ZrZn3S5 (P31m, #157) | r2SCAN+rVV10 | net magnetic moment μ 0.00 μB/atom
Ga2BeGeN4 (Pna21, #33) | r²SCAN | mass density 5.62 g/cm3 | decomposition energy (negative if stable) 15 meV atom⁻¹ | cohesive energy 4.76 eV per atom
Ca3NiSi6 (P-3m1) | GGA-PBEsol | heat of formation -0.51 eV per atom
Ta3Sr8NaO15 (P3, #143) | r²SCAN | average volume per atom 15.9 Å³/atom
Al3MgGeN5 (Pmn21, #31), nonmagnetic calculation | r²SCAN | heat of formation -1.22 eV per atom
K4GeO3(NH2)2 (P21/c) | r²SCAN | heat of formation -1.09 eV per atom
Pt3AlO2 (R-3m), (01-15) surface | r²SCAN | work function Φ 5.57 eV
PdNi2Fe2As4 (Cm, #8) | r2SCAN+rVV10 | heat of formation -0.21 eV per atom
CuCo3TaAs4 (Pm, #6) | r2SCAN+rVV10 | average volume per atom 13.9 Å³/atom
BiNi2TiO6 (R3) | r2SCAN+U+rVV10 | heat of formation -1.80 eV per atom
TiHfAuO5 (Cmm2, #35) | r2SCAN+U | mass density 8.14 g/cm3 | decomposition energy (negative if stable) 60 meV atom⁻¹
CrSeI (P-3m1, #164) | r2SCAN+rVV10 | average volume per atom 25.9 Å³/atom
chalcopyrite ZnSiN2 | the RPA on formation and cohesion (on r2SCAN's orbitals) | compound formation energy from RPA total energies -0.92 eV per atom | E_coh (RPA) 4.70 eV per atom
HfFeNiO5 (Pc, #7) | r2SCAN+U | mass density 7.46 g/cm3 | decomposition energy (negative if stable) 92 meV atom⁻¹
Si2BP (I-42d, #122) | r²SCAN | net magnetic moment μ 0.00 μB/atom
BeSiO3 (R-3c, #167) | DD-r2SCANH | excess of the smallest direct bandgap over the fundamental bandgap at the DD-r2SCANH level 0.00 eV
Zr3MnN5 (P1, #1) | r²SCAN | calculated E_g (direct) 1.40 eV
CoZnAg2S3 (Cc, #9) | HSE06+D3 | maximum magnetic moment on an individual atom 2.45 Bohr magnetons | magnetization 0.00 T | min(E_non-FM) − E_FM -24 meV per magnetic atom
FeSi (P4/mmm, #123) | r²SCAN | average volume per atom 11.0 Å³/atom
CoZrRuO6 (P21/c) | r2SCAN+U | mass density 6.11 g/cm3 | decomposition energy (negative if stable) 96 meV atom⁻¹
MoNiO3 (P-1, #2) | r2SCAN+U | calculated E_g (direct) 1.63 eV
FeCuO2 (Pna21, #33) | HSE | calculated electronic band gap 1.87 eV; vs lab value: FeCuO2 (R-3m): band gap = 1.5 eV (p-type)
RbB4CN3 (Amm2, #38) | r2SCAN+rVV10 | calculated E_g (direct) 1.85 eV
Al2C (P-3, #147) | r²SCAN | mass density 2.89 g/cm3 | decomposition energy (negative if stable) 65 meV atom⁻¹ | cohesive energy 5.04 eV per atom | electronic DOS g(E_F) 0.13 per eV per atom